Computed values

Crystal  Space group  Case  Method  Result
InGaZnO₄  P2/m  defect pair of Mg at the Zn position and H at an interstitial site, Ga and Zn ordered in rows, charge +1, C1 symmetry, local vibrational mode: the highest of 3, mainly a stretch of O-H  PBEsol at r2SCAN's lattice  ν_harm 3382 1/cm
gas-phase dissociative ionization e⁻ + C7F8 → C7F7 (SMILES F[C](F)c1c(F)c(F)c(F)c(F)c1F) + F⁺ + 2 e⁻  -  parent molecule: octafluorotoluene  r2SCAN-D4//ωB97X-D3(BJ)  thermochemical threshold Eth(0 K) 22.35 eV